Computed values

Ta at an Ru site in a-Ru₅₀Ti₅₀, averaged over sites
functional: DFT (r2SCAN)
remark: not checked against measurements; a learned potential made the glass; only 2 sites gave a value; sites were chosen for an easy hop of the host's atom
barrier to hop into a neighbouring Ru vacancy: 0.70 eV